Calculations on Si3≡C• + SH near the polar-face SiO2/4H-SiC interface (1.0 Å into the 4H-SiC from interface 2, the C face, (000-1), of 4H-SiC against SiO2) with HSE06 hybrid DFT (remark: one site in one model; the site was built around H, so may be tight; a lower structure may be missing; a nearby site is lower; a lower state of another sort isn't counted; its depth differs with its charge; not checked against measurements) yield a binding energy (positive if bound) relative to a free SH radical, charge +1 before and after of 1.38 eV and a binding energy (positive if bound) relative to a free SH radical (Fermi level at the VBM of 4H-SiC) of 1.19 eV.
With r2SCAN+rVV10, we obtain for the etch step *AlF + *O + HF(g) + HF(g) → *AlF-F + *O-H + HF(g), where F is shared with Al (HF splitting its H-F bond over AlF and O, with a second HF as the proton's relay) on alpha-Al2O3(1-102) bearing 8.2 terminal F/nm² and 8.2 bridging F/nm² after fluorination (at a site with one Al that starts bonded to O at 1.83, O at 1.85, O at 1.88, O at 1.94, O at 2.00 and F at 1.93 Å, 1.22 nm² cell) (remark: not checked against measurements; the surface is metastable, as it has a lower form) a coadsorption energy E_coads of both reactant molecules (negative = bound) of -2.31 eV.
With r2SCAN meta-GGA, we obtain for antisite C on the Si sublattice complexed with Si-site P in 3C-silicon carbide (3C polytype, charge +1, Cs symmetry, local vibrational mode: the 4th highest of 6, mostly of atoms other than the defect's C and P, in a phonon gap) a squared amplitude of the normalized mass-weighted eigenvector on a C atom 1.84 Å from the defect P of 0.37, a modal kinetic energy fraction (one C at 1.72 Å from the defect C) of 0.16, a modal kinetic energy fraction (one C at 1.69 Å from the defect C) of 0.05, a fractional contribution to the mode's kinetic energy from one C neighbor 1.67 Å from the defect C (top contributor of 2 such neighbors) of 0.04, a mode KE fraction on a C neighbor at 1.67 Å from the defect C (lower value of 2 such neighbors) of 0.03 and a squared amplitude of the normalised mass-weighted eigenvector on a C atom 1.81 Å from the defect P, larger of 2 such values of 0.02.
Calculations on a surface Ga atom (bonded to 4 O, and to O of the adsorbate; 2.3 Å below the adsorbate-free surface's top heavy atom) beside the adsorbed product of the step O-SnMe(NMe2)2* + H2O → O-SnMe(NMe2)(OH)* + HNMe2 (earlier: SnMe(NMe2)3 binds at O-H and loses NMe2 as HNMe2) on InGaZnO4 (amorphous, 6.9 surface OH per nm²) (coverage 0.86 per nm²) with r2SCAN+rVV10 (remark: one small patch, and a learned potential made the glass; the surface is metastable, as it has a lower form; the product may have lower forms) yield a d_min(Ga–O) of 1.87 Å, a max. Ga-O bond distance of 1.96 Å and a Ga–O(ads) bond length of 2.25 Å.
With HSE06 on r2SCAN geometries, we obtain for an O atom (bonded to 1 Ga and 2 Zn; to 1 Ga and 3 Zn without the defect; 2.71 Å from the defect) at an O vacancy (charge +2; the missing O was bonded to 1 Ga and 2 Zn; nearest metals Zn at 2.2 Å, Zn at 2.3 Å, Ga at 2.7 Å, Ga at 3.1 Å and Zn at 3.3 Å) in amorphous Ga-Zn-O with Ga:Zn = 1:5 (remark: such values missed their lab check; a learned potential made the glass; includes a lasting rearrangement of the glass) an electric quadrupole coupling constant C_Q of the O-17 nucleus of 4.95 MHz.
With HSE06 ΔSCF on r2SCAN geometries, we obtain for B-site C complexed with a N vacancy in h-boron nitride (at the measured lattice, charge -2, atom: B with 2 N at 1.47 to 1.57 Å and 1 C at 1.55 Å, 1.5 Å from the defect) (remark: such values missed their lab check, which had only other elements) a binding-energy shift of the B 1s photoemission peak from its position in the defect-free material of -2.46 eV.
Calculations on antipolar Pbca-HfO2 with 6.25% of the host cations replaced by lanthanum and 1.56% of the oxygen sites left vacant to compensate (clamped to the polar phase's (111) plane at -1% biaxial strain, in its own lowest orientation, one quasi-random Hf30La2O63 cell) with r2SCAN+rVV10 yield an effective coordination number of La of 6.5, an average bond length lav of La of 2.373 Å, an effective coordination number of Hf of 6.7, an average bond length lav of Hf of 2.126 Å, an effective coordination number of O of 3.4 and an average bond length lav of O of 2.130 Å.
With TASK, we obtain for defect complex of N_O and H near the interface of amorphous Al2O3 on amorphous In3GaZn2O8 (6.9 Å into the amorphous In3GaZn2O8 from interface 1) (remark: one site in one model; a metastable level in HSE06; the glass itself may hold the carrier; includes a wider rearrangement of the stack; an unsure charge correction; its depth differs with its charge; the same calculation in HSE06 missed its lab check) a thermodynamic charge-state transition energy (+5/+4) measured from the valence band top of amorphous In3GaZn2O8 of 1.54 eV.
Calculations on an ordered monolayer of the alcohol C4H10O (R-OH → RO* + ½ H2, R = butyl) on bare Rh(111) surface (5.36 molecules per nm², 1 per cell) with rev-vdW-DF2 yield a number of tail bonds in the gauche conformation of 0 per cell, a mean number of surface anchoring bonds of 2 per molecule and a mean molecule–substrate oxygen–rhodium bond distance of 2.12 Å.
With HSE06 on r2SCAN geometries, we obtain for an In atom (neighbours O at 2.07, 2.14, 2.15, 2.15 and 2.19 Å; nearest metal Zn at 3.02 Å; 2.54 Å from the defect) at an O vacancy (charge +2; the missing O was bonded to 2 In and 1 Zn; nearest metals Zn at 2.1 Å, In at 2.5 Å, In at 2.5 Å, Zn at 2.6 Å and In at 3.4 Å) in amorphous In-Zn-O with In:Zn = 5:1 (remark: such values missed their lab check, which had only other elements; a learned potential made the glass) a ¹¹⁵In quadrupole coupling C_Q (eQV_zz/h) of -261 MHz and a quadrupolar asymmetry of 0.56.
With HSE06-D3(BJ)//r2SCAN+rVV10, we obtain for the etch step ClF3(g) → ClF (on 1 O) + 2 F (each on 1 W) (ClF3 breaking its Cl-F bond) on bare monoclinic WO3(001) (1.08 nm² cell) (remark: not checked against measurements; the saddle covers only part of the step; the saddle may be that of another motion) an intrinsic activation energy (relative to the adsorbed reactant) of 1.18 eV, a transition state energy with respect to the separated reactants of 0.59 eV and a reverse reaction barrier of 1.82 eV.
Calculations on the reaction ZrCp2Cl2* + AlCl2* → ZrCp2Cl* + AlCl3* on Al-terminated D023-ZrAl3(110) with rev-vdW-DF2 yield a Zr–Cl distance in the transition state, breaking bond of 3.15 Å, a d(Cl–Al) at the transition state for the incipient bond of 2.60 Å, a magnitude of the imaginary vibrational wavenumber at the saddle point, slab kept rigid of 74 cm-1, a net Bader charge on the adsorbate in the activated complex of -1.27 e and a ΔE_ZPE‡ for the forward reaction of 0.00 eV.